Relaxed structures from a DFT study of Zn on Si's site in SiGe (F-43m); an ordered alloy

They can include metastable forms, forms that only their symmetry keeps from distorting, and reference structures, such as a clean host or a free molecule. Many lattices were held, and may come from another functional. Learned potentials proposed many of the starting structures, and made any amorphous part.

A supercell with the defect (108 Ge, 107 Si and 1 Zn atoms, net moment 2 μB), relaxed in HSE06:
216
Lattice="-0.0001 0 -16.6403 16.6402 0 0.0001 0 -16.6402 0" pbc="T T T"
Ge 2.775 -8.317 -16.638
Ge 8.329 -8.329 -16.637
Ge 5.568 -5.569 -16.636
Ge 0.016 -5.53 -16.637
Ge 2.787 -2.787 -16.627
Ge 8.317 -2.776 -16.638
Ge 5.531 -0.017 -16.637
Si 1.382 -15.263 -15.259
Si 6.927 -15.262 -15.257
Si 12.482 -15.255 -15.256
Si 4.16 -12.482 -15.254
Si 9.707 -12.482 -15.254
Si 15.255 -12.482 -15.257
Si 1.388 -9.706 -15.254
Si 6.936 -9.709 -15.251
Si 12.483 -9.707 -15.254
Si 9.709 -6.936 -15.251
Si 15.261 -6.927 -15.258
Si 12.482 -4.16 -15.254
Si 9.706 -1.388 -15.253
Si 15.263 -1.382 -15.26
Si 4.166 -6.938 -15.247
Si 1.429 -4.175 -15.239
Si 6.937 -4.167 -15.247
Si 4.175 -1.429 -15.239
Ge 0.001 -13.864 -13.865
Ge 5.544 -13.872 -13.87
Ge 11.092 -13.868 -13.867
Ge 2.775 -11.093 -13.867
Ge 8.32 -11.096 -13.866
Ge 13.869 -11.092 -13.867
Ge 0.002 -8.317 -13.868
Ge 5.549 -8.324 -13.864
Ge 11.096 -8.321 -13.866
Ge 8.324 -5.55 -13.864
Ge 13.872 -5.544 -13.87
Ge 0.017 -2.777 -13.883
Ge 11.093 -2.775 -13.867
Ge 2.777 -0.017 -13.883
Ge 8.317 -0.003 -13.867
Ge 13.864 -0.001 -13.865
Ge 2.777 -5.569 -13.845
Ge 5.568 -2.778 -13.846
Si 4.156 -15.262 -12.487
Si 9.706 -15.256 -12.482
Si 15.257 -15.257 -12.482
Si 1.39 -12.478 -12.478
Si 6.933 -12.484 -12.48
Si 12.482 -12.482 -12.482
Si 4.163 -9.709 -12.477
Si 9.709 -9.709 -12.479
Si 15.256 -9.706 -12.482
Si 1.391 -6.947 -12.466
Si 6.935 -6.936 -12.478
Si 12.484 -6.933 -12.481
Si 4.166 -4.167 -12.476
Si 9.709 -4.163 -12.478
Si 15.261 -4.156 -12.487
Si 1.389 -1.389 -12.484
Si 6.947 -1.391 -12.467
Si 12.478 -1.39 -12.478
Ge 11.091 -16.638 -11.093
Ge 2.774 -13.871 -11.096
Ge 8.318 -13.869 -11.095
Ge 13.866 -13.866 -11.096
Ge 5.548 -11.096 -11.093
Ge 11.094 -11.094 -11.094
Ge 16.638 -11.091 -11.094
Ge 2.776 -8.329 -11.085
Ge 8.322 -8.322 -11.092
Ge 13.868 -8.319 -11.095
Ge 0.002 -5.546 -11.096
Ge 5.549 -5.55 -11.09
Ge 11.096 -5.548 -11.093
Ge 2.775 -2.776 -11.096
Ge 8.328 -2.777 -11.085
Ge 13.87 -2.774 -11.096
Ge 0.003 -0.003 -11.095
Ge 5.546 -0.003 -11.096
Si 1.386 -15.254 -9.707
Si 6.931 -15.256 -9.708
Si 12.48 -15.254 -9.709
Si 4.16 -12.483 -9.707
Si 9.707 -12.482 -9.707
Si 15.254 -12.48 -9.709
Si 1.388 -9.708 -9.706
Si 6.934 -9.709 -9.705
Si 12.482 -9.707 -9.707
Si 4.163 -6.936 -9.704
Si 9.709 -6.934 -9.705
Si 15.256 -6.932 -9.708
Si 1.388 -4.16 -9.708
Si 6.936 -4.163 -9.704
Si 12.482 -4.16 -9.707
Si 4.16 -1.388 -9.708
Si 9.708 -1.389 -9.706
Si 15.254 -1.387 -9.707
Ge 8.32 -16.638 -8.322
Ge -0.002 -13.865 -8.323
Ge 5.546 -13.869 -8.321
Ge 11.093 -13.866 -8.321
Ge 2.774 -11.089 -8.325
Ge 8.32 -11.094 -8.319
Ge 13.866 -11.093 -8.321
Ge 5.547 -8.32 -8.318
Ge 11.094 -8.319 -8.32
Ge 16.638 -8.32 -8.322
Ge 2.775 -5.546 -8.32
Ge 8.32 -5.548 -8.318
Ge 13.869 -5.546 -8.321
Ge 0.002 -2.772 -8.322
Ge 5.546 -2.775 -8.321
Ge 11.089 -2.774 -8.325
Ge 2.772 -0.002 -8.322
Ge 13.865 0.002 -8.323
Si 4.157 -15.255 -6.932
Si 9.705 -15.254 -6.934
Si 15.252 -15.252 -6.937
Si 1.383 -12.468 -6.946
Si 6.931 -12.482 -6.932
Si 12.48 -12.48 -6.933
Si 4.16 -9.707 -6.931
Si 9.707 -9.706 -6.931
Si 15.254 -9.705 -6.933
Si 1.39 -6.936 -6.936
Si 6.933 -6.933 -6.93
Si 12.482 -6.931 -6.932
Si 4.16 -4.16 -6.931
Si 9.707 -4.16 -6.931
Si 15.255 -4.157 -6.931
Si 1.385 -1.385 -6.931
Si 6.936 -1.39 -6.936
Si 12.468 -1.383 -6.946
Ge 16.635 -16.635 -5.551
Ge 2.77 -13.844 -5.569
Ge 13.844 -2.77 -5.569
Ge 8.318 -13.866 -5.547
Ge 13.866 -13.866 -5.548
Ge -0.001 -11.09 -5.549
Ge 5.546 -11.092 -5.545
Ge 11.092 -11.093 -5.548
Ge 2.774 -8.317 -5.543
Ge 8.318 -8.318 -5.545
Ge 13.866 -8.318 -5.547
Ge 0.001 -5.549 -5.549
Ge 5.544 -5.544 -5.542
Ge 11.092 -5.546 -5.545
Ge 2.77 -2.771 -5.543
Ge 8.317 -2.774 -5.543
Ge 5.549 -0.002 -5.549
Ge 11.091 0.001 -5.549
Si 6.932 -15.257 -4.157
Si 12.477 -15.252 -4.162
Si 1.39 -15.234 -4.179
Si 4.157 -12.482 -4.158
Si 9.705 -12.48 -4.16
Si 15.252 -12.476 -4.162
Si 1.387 -9.706 -4.16
Si 6.931 -9.706 -4.158
Si 12.48 -9.705 -4.16
Si 4.156 -6.927 -4.152
Si 9.706 -6.931 -4.158
Si 15.257 -6.932 -4.157
Si 1.381 -4.155 -4.151
Si 6.927 -4.156 -4.152
Si 12.482 -4.157 -4.158
Si 4.154 -1.382 -4.15
Si 9.706 -1.387 -4.16
Si 15.235 -1.39 -4.179
Ge 2.764 -16.601 -2.811
Ge 13.862 -16.635 -2.779
Ge 5.549 -13.864 -2.772
Ge 11.091 -13.865 -2.775
Ge 16.634 -13.862 -2.779
Ge 2.772 -11.092 -2.771
Ge 8.32 -11.091 -2.776
Ge 13.865 -11.09 -2.775
Ge 0.003 -8.319 -2.771
Ge 5.546 -8.317 -2.771
Ge 11.091 -8.32 -2.775
Ge 2.777 -5.53 -2.757
Ge 8.317 -5.546 -2.771
Ge 13.864 -5.549 -2.772
Ge 5.53 -2.777 -2.756
Ge 11.092 -2.772 -2.772
Ge 16.603 -2.764 -2.811
Ge 8.318 -0.003 -2.771
Si 4.155 -15.262 -1.391
Si 9.706 -15.254 -1.387
Si 15.234 -15.234 -1.384
Si 1.385 -12.483 -1.388
Si 6.936 -12.478 -1.383
Si 12.468 -12.468 -1.391
Si 4.16 -9.706 -1.385
Si 9.708 -9.708 -1.385
Si 15.254 -9.706 -1.387
Si 1.389 -6.93 -1.384
Si 6.947 -6.947 -1.382
Si 12.478 -6.936 -1.383
Si 9.706 -4.16 -1.385
Si 15.263 -4.155 -1.392
Zn 1.418 -1.417 -1.358
Si 6.93 -1.389 -1.384
Si 12.482 -1.385 -1.388
Si 4.175 -4.175 -1.344
Ge 16.603 -16.602 -0.009
Ge 2.771 -13.87 -0.002
Ge 8.317 -13.87 0.001
Ge 13.844 -13.844 -0.003
Ge 0.002 -11.092 -0.001
Ge 5.546 -11.093 0.002
Ge 11.089 -11.089 0.001
Ge 13.87 -8.317 0.001
Ge 11.093 -5.546 0.001
Ge 13.871 -2.771 -0.003
Ge 11.092 -0.002 -0.001
